DFT results

amorphous InGaZnO4, In atom (with a share of the trapped electrons; neighbours O at 2.17, 2.22 and 2.23 Å; nearest metal Zn at 2.58 Å; 1.42 Å from the defect) at an O vacancy holding one H (charge -1; as H on metal; the missing O was bonded to 1 In and 3 Zn; nearest metals In at 1.4 Å, Zn at 2.2 Å, Zn at 2.4 Å, Zn at 3.0 Å and In at 3.2 Å) by r2SCAN ΔSCF (remark: not checked against measurements; a learned potential made the glass; metals trap two of the electrons, and in HSE06 such forms are almost never as stable as charge +1; includes a lasting rearrangement of the glass; without the cell's charged background, about 0.2 eV higher per unit of positive charge) → In 3d core-level binding energy shift relative to the In average in the defect-free film -0.33 eV
amorphous SiO2 with 4.1 OH per nm², reaction O-H* + Ru(EtCp)(dmpd) → O-Ru(EtCp)* + Hdmpd (Ru(EtCp)(dmpd) = (2,4-dimethylpentadienyl)(ethylcyclopentadienyl)ruthenium) at a full inhibitor layer of trimethoxy(propyl)silane (bound by Si(nPr)(OMe)3 + H* → SiC5H13O2* + CH4O; 2.8 per nm²), 1.45 nm² cell, gas at 10 Pa by transition-state theory on ωB97M-V//r2SCAN+rVV10 (remark: not checked against measurements; from a constrained structure, not a true saddle; one patch of a glass that a learned potential made; the slab has a lower form; with estimated vibrations) → Arrhenius activation energy for reaction from the adsorbed state (250 °C) 3.77 eV, log10 k_fwd (k_fwd in s⁻¹, adsorbed reactant) at 250 °C -23.0, log10 γ (γ = reaction probability per collision) at 250 °C -35.8
InPd2Y2 (P4/mbm), r2SCAN structure by r2SCAN + SOC + Boltzmann transport with a constant mean free path (remark: not checked against measurements) → transverse ordinary magnetoresistance Δρ/ρ_0 (three-axis mean, B × mean free path = 100 T·nm) 4.4 %, transverse ordinary magnetoresistance Δρ/ρ_0 (three-axis mean, B × mean free path = 1000 T·nm) 92 %, longitudinal orbital MR ratio [ρ(B) − ρ(0)]/ρ(0) at Bℓ = 100 T nm, three-axis mean 0.90 %, longitudinal orbital MR ratio [ρ(B) − ρ(0)]/ρ(0) at Bℓ = 1000 T nm, three-axis mean 10 %
HfZrO4 (Cmmm), Au on Hf's site by r2SCAN with HSE06 band edges (remark: spin-orbit coupling matters here, and is left out; less sure for a partly filled d or f shell; a charge may not be stable; the host's gap may be too narrow) → (0/+1) level relative to the valence band maximum 1.77 eV, (0/+1) level's depth below the conduction band minimum 3.53 eV, (-1/0) level relative to the valence band maximum 1.80 eV, (-1/0) level's depth below the conduction band minimum 3.50 eV
gaseous WOCl4(py), py: pyridine by PBE0-D3(BJ) → permanent dipole moment 6.48 D, HOMO eigenvalue -8.42 eV, calculated H-L gap 4.15 eV, ZPE correction to the electronic energy 263.5 kJ/mol, S° at T = 298 K 493 J/(mol K), harmonic frequency of the strongest IR band 363 cm⁻¹
the gas-phase reaction LaCp2(CF3) → LaCp2 + CF3 by a collision-limit estimate on r2SCAN-D4//PBE0-D3(BJ) (remark: not checked against measurements) → log10 of the upper limit to the high-pressure-limit rate constant (s⁻¹) at 200 °C -16.8, log10 of the upper limit to the high-pressure-limit rate constant (s⁻¹) at 300 °C -10.7, log10 of the upper limit to the high-pressure-limit rate constant (s⁻¹) at 400 °C -6.5
β-Si3N4 (P63/m), interstitial Pt, net spin 0 μB at charge 0 and 1 μB at charge -1 by HISS + one-dimensional multiphonon theory with HSE06 coupling (remark: one charge is never the lowest (negative U); such values missed their lab check badly, and real capture can be far faster) → σ_n (direct multiphonon, 300 K, q = 0) 5.4e-16 cm²
pristine Ru(0001), surface Ru atom (bonded to 9 Ru, and to Cl of the adsorbate; level with the adsorbate-free surface's top heavy atom; one of 3 alike) beside reacted HCl (split into Cl (on Ru) and H (on Ru)), coverage 0.99 per nm² by RPBE ΔSCF on r2SCAN+rVV10 geometries (remark: other products may be lower) → Fermi-referenced Ru 3d5/2 XPS binding energy calibrated to a single measured peak 279.75 eV, Ru 3d5/2 core-level shift with respect to the substrate line -0.25 eV
OSG (SiCOH) with two methyl groups per three Si atoms (modeled as Si27C18O45H54), one Xe atom, at one cell's lowest site, centred 2.93 Å from the nearest atom of the undisturbed glass, closest contact Xe to H 3.29 Å by PBE0-D3(BJ) on r2SCAN+rVV10 geometries (remark: not checked against measurements; the glass is a bond-switching model) → E_sol (vs. free gas, < 0 if bound) -0.25 eV
a-Si2N2O, reaction Si-O + H2 → Si-H + H-O of one molecule with one Si-O bond, at one 1.65 Å bond picked as typical, with the attacked Si bonded to 1 O and 3 N, and the leaving O to 2 Si at an angle of 115° to the bond by r2SCAN on r2SCAN+rVV10 geometries (remark: not checked against measurements; a learned potential made the glass) → energy of the molecular precursor state relative to the gas-phase molecule plus the empty glass 0.62 eV
atomic Cl adsorbed on Al-terminated θ-CuAl2(001) precovered with 21.9 Cu per nm², 1.46 nm² cell by rev-vdW-DF2 (remark: the surface itself rearranges; the layer rearranges into a lower form than its reference; the layer has a lower arrangement that the search missed; the layer is metastable) → minimum bond length from adsorbed-species chlorine to surface copper 2.31 Å
m-hafnium dioxide, Zr_Hf, charge -1, spin 1/2, about C1 symmetry, nucleus: O with 3 Hf at 2.12 to 2.24 Å and 1 Zr at 2.25 Å, 2.25 Å from the atom with the most spin by r2SCAN on HSE06 geometries (remark: the sign means little, as η is near 1) → ¹⁷O quadrupole coupling constant -0.52 MHz
aqueous [Zn(C3H5NO2S)(H2O)2], distorted trigonal bipyramidal, singlet, ligand bound by 1 amine N, 1 carboxyl O and 1 thiol S; ligand, in any protonation state: L-cysteinate by B3LYP-D4/C-PCM with no outer waters → bond distance d(O–H) for the H with the most positive atomic charge 0.971 Å, zero-point energy correction 361.5 kJ/mol, CN of Zn 5
polar orthorhombic (Pca21) ZrO2 with Al on 12.5% of the cation sites and compensating vacancies on 3.12% of the O sites, with the dopants filling adjacent cation planes in turn, normal to the polar phase's a axis, stress-free, Zr28Al4O62 cell by PBEsol (remark: not checked against measurements; the polar phase is strongly distorted) → average ion-clamped dielectric constant ε_∞ 5.24
a free-standing (10-11) film of 8 cation layers cut from hexagonal (P-3m1) La2O3, indexed on a 3.9 × 3.9 × 6.1 Å cell, bare by r2SCAN on r2SCAN+rVV10 geometries (remark: not checked against measurements) → surface formation energy (mean of both faces) 1.30 J m⁻², energy relative to the bulk hexagonal (P-3m1) phase 277.4 meV per cation, absolute vacuum-level difference between the two surfaces 0.01 eV
first transition state for Ga–Sb bond cleavage in Ga(OH)2(H2O)-SbH2 (GaSb cluster model) by H3PO4 in water, 3 further explicit waters, etchant at 1 mol/L, a path on which the metal first binds the new group; at this point: Ga-O forms by B3LYP-D4/C-PCM → internuclear distance of the scissile Ga–Sb bond to the leaving group 2.605 Å, magnitude of the imaginary wavenumber 87 cm⁻¹, Ga-O distance (forming bond) 2.577 Å, angle between the incoming and leaving groups at the reaction center 88 °
dissociation step *Hf(NH2)Cl3 → *HfCl3 + *NH2 on the (100) facet of HfN terminated by both Hf and N by optB88-vdW//rev-vdW-DF2 (remark: the same calculation in rev-vdW-DF2 missed its lab check; the program warned about an electronic state) → activation barrier relative to the adsorbed reactant 1.52 eV
In-doped wurtzite AlN with In on 16.7% of cation sites, (0001) film at 0% biaxial strain, one quasi-random Al40In8N48 cell, single domain by LDA (remark: not checked against measurements) → piezoelectric stress coefficient e33 1.45 C/m2, piezoelectric stress coefficient e31 -0.64 C/m2, piezoelectric stress coefficient e15 -0.40 C/m2, clamped-film piezoelectric coefficient e31,f -1.09 C/m2
4H-carborundum, Sc_C, on the 2b site with 4 Si neighbours at a mean 1.88 Å by r2SCAN → QTAIM charge of the Sc atom with the defect in the +3 charge state 1.34 e, QTAIM charge of the Sc atom with the defect in the +2 charge state 1.27 e, QTAIM charge of the Sc atom with the defect in the +1 charge state 1.23 e
monoclinic gallia, Cr_Ga, on the Ga site with 6 O neighbours at a mean 2.00 Å, net spin 1 μB at charge +2 and 2 μB at charge +1, in a metastable form at charge +2 by DD-r2SCAN (remark: may be a broken-symmetry spin state) → (+1/+2) level relative to the valence band maximum 0.75 eV, (+1/+2) level's depth below the conduction band minimum 4.79 eV
amorphous In-Ga mixed oxide with a molar In-to-Ga ratio of 3:1, O atom (bonded to 2 In and 2 Ga; to 2 In and 1 Ga without the defect; 3.19 Å from the defect) at an O vacancy (charge 0; the missing O was bonded to 2 In and 1 Ga; nearest metals Ga at 1.6 Å, In at 2.0 Å, In at 2.6 Å, In at 2.9 Å and In at 3.7 Å) by LAK on r2SCAN geometries (remark: such values missed their lab check; a learned potential made the glass) → ¹⁷O quadrupole coupling constant (C_Q) 2.68 MHz
Ir single atom + 2 V_S (adjacent, both top layer) in free-standing 1H-WS2 monolayer by HSE06+rVV10 on r2SCAN+rVV10 geometries (remark: not checked against measurements; the highest hop lies on one face, not in the crossing) → permeation barrier through the sheet from the upper side, relative to the adsorption site where the atom lands 4.14 eV, through-sheet diffusion barrier from below, starting at the landing site 1.42 eV
the reaction H2* → 2 H* on Mo(110) precovered with 12.5 CO per nm², 1.12 nm² cell by harmonic transition-state theory on r2SCAN+rVV10//rev-vdW-DF2 (remark: the same calculation in rev-vdW-DF2 missed its lab check on clean surfaces' barriers) → log10(k_f/s⁻¹) at 200 °C 3.5, log10(k_f/s⁻¹) at 300 °C 4.5, log10(k_f/s⁻¹) at 400 °C 5.2, log10(k_rev/s⁻¹) at 300 °C, per site at unit coverages 4.6, common logarithm of the reaction probability per surface collision from the gas phase at 300 °C, layer blocking not included -7.1
(2×2) phase of fcc-site O on Ir(111) at 1/4 ML coverage, Si atom (bonded to O and 3 C) of intact adsorbed SiMe3(OMe), coverage 0.98 per nm² by r2SCAN+rVV10 (remark: a bond of the surface opens) → d(Si–O) 1.70 Å, length of the shortest silicon–carbon bond 1.85 Å, longest Si–C bond length 1.87 Å, height along the surface normal, measured from the adsorbate-free slab's topmost heavy atom 2.3 Å
the aqueous cleavage of the Ge-O bond of Ge(OH)3-OSi(OH)3 (a cluster model of SiGe's oxide) by HCl, 3 further explicit waters, etchant at 1 mol/L, its parts already together, associative path by LC-ωPBE-D3(BJ)/SMD//B3LYP-D4 (remark: this method missed its lab check; the change with temperature is unreliable) → log10 of the pseudo-first-order Eyring rate constant per bond in s⁻¹ at 80 °C and 1 mol/L preassociated etchant 6.9
amorphous indium gallium zinc oxide with an atomic ratio of In:Ga:Zn = 1:3:6, O atom (bonded to 1 In and 3 Zn; 3.33 Å from the defect) at an O vacancy (charge 0; the missing O was bonded to 4 Zn; nearest metals Zn at 1.6 Å, Zn at 1.7 Å, Zn at 1.8 Å, Zn at 1.9 Å and Zn at 2.7 Å) by r2SCAN (remark: such values missed their lab check; a learned potential made the glass) → ¹⁷O quadrupole coupling constant (C_Q) -3.94 MHz, asymmetry parameter η of the electric field gradient tensor 0.44
Al(CH3)2Cl on Al-terminated RuAl(100) by rev-vdW-DF2 → shortest adsorbate-surface Al-Al bond length 2.59 Å, minimum bond length from adsorbed-species aluminum to surface ruthenium 2.59 Å, minimum bond length from adsorbed-species carbon to surface aluminum 2.26 Å, minimum bond length from adsorbed-species chlorine to surface aluminum 2.40 Å, r_max(Al–C), adsorbate-internal bonds 2.13 Å, Al–Cl bond distance in the adsorbate 2.35 Å
diamond-cubic Ge (Fd-3m), Rh on Ge's site by HSE06 → shortest Rh–Ge separation, defect charge -1 2.32 Å, displacement of Rh from the lattice site in charge state -1 0.30 Å
reaction ZrBr3* → ZrBr2* + Br* on Si-terminated ZrSi2(021) (axes c < a < b) by rev-vdW-DF2 (remark: this method puts whole depositions too far uphill) → reaction energy with each species adsorbed separately -0.07 eV
gas-phase dissociative ionization e⁻ + SnH2(NCMe) → SnH(NCMe)⁺ + H + 2 e⁻, NCMe: acetonitrile by B2GP-PLYP-D3(BJ)//ωB97X-D3(BJ) (remark: not checked against measurements) → thermochemical threshold at 0 K 8.42 eV
cobalt metal (Co) (P6_3/mmc), freestanding [2-1-10]-oriented nanowire, 0.61 nm in diameter,, 7 atoms per repeat by PBEsol → fraction of bulk bonds broken in the ideal cut (bond cutoff 2.92 Å) 36 %, share of atoms with fewer nearest neighbours than in the bulk (ideal cut) 86 %
the gas-phase dissociative electron attachment e⁻ + ZnCl2(NCMe) → ZnCl2⁻ + MeCN, NCMe: acetonitrile by ωB97M-V//ωB97X-D3(BJ) (remark: not checked against measurements) → thermochemical threshold at 0 K -0.49 eV